DFT results

Zr₅Ti₃N₈ in P4/mmm, tetragonal, zirconium-site niobium (site 3 of 3), 5% Nb substitution by DFT (PBEsol) => D(E) averaged from about 0.4 eV below to about 0.4 eV above EF 0.384 states/eV per atom
Ta2AlC MAX phase in P63/mmc by HISS => D(E) averaged from about 0.4 eV below to about 0.4 eV above EF 0.255 states/eV per atom
Ti₆CuTeSe in P6̄, hexagonal by DFT-LDA => D(E) averaged from about 0.4 eV below to about 0.4 eV above EF 0.898 states/eV per atom
Y₃Pd₂Al₇ in R3̄m, rhombohedral by r2SCAN+SOC => D(E) averaged from about 0.4 eV below to about 0.4 eV above EF 0.456 states/eV per atom
Ni₂Cu₃Al₃ in P6̄2m, hexagonal by r2SCAN meta-GGA => D(E) averaged from about 0.4 eV below to about 0.4 eV above EF 0.291 states/eV per atom
HfZrW2Ag2 in Imma by DFT (PBEsol) => D(E) averaged from about 0.4 eV below to about 0.4 eV above EF 0.514 states/eV per atom, modulus of rigidity (Hill average) 67.01 GPa, VRH Young's modulus 178.1 GPa, maximum phonon frequency at Γ (simulation cell) 213.6 cm^-1, Poisson's ratio from the Hill-averaged bulk and shear moduli 0.329, longitudinal sound speed in the polycrystalline material 4.426 km s⁻¹
TiTe in P4/nmm, neutral Ti interstitial, 32-atom cell by DFT-LDA => D(E) averaged from about 0.4 eV below to about 0.4 eV above EF 0.879 states/eV per atom
VMoMnFeAl in R3m, neutral V-on-Al antisite, 35-atom cell by r2SCAN meta-GGA => D(E) averaged from about 0.4 eV below to about 0.4 eV above EF 0.610 states/eV per atom